formula	space group	system	theory	result	experiment
Ga2Al2N3As	Cm	(010) surface, 8.4 Å film	PBEsol	theoretical band-gap energy 0.89 eV	-
ordered Mg0.5Zn0.5O	P3m1, No. 156	Bi(Mg) defect (site 2 of 2), 1-in-8 replacement	revPBE	theoretical largest energy gap near the Fermi level 1.605 eV; theoretical HOMO-LUMO gap 0.000 eV	Mg0.5Zn0.5O (alloy): band gap = 4.5 eV (film, metastable solid solution)
Hf2Ti2CN3	R-3m, No. 166	P(N) defect (next to 3 Hf and 3 Ti), doped with 8.33% phosphorus	PBEsol	electronic density of states near the Fermi level (within about 0.4 eV) 0.319 states/eV per atom	-
La2PtAu	Amm2	-	PBEsol	electronic density of states near the Fermi level (within about 0.2 eV) 0.816 states/eV per atom; Fermi velocity averaged over the Fermi surface 4.646 10⁵ m/s	-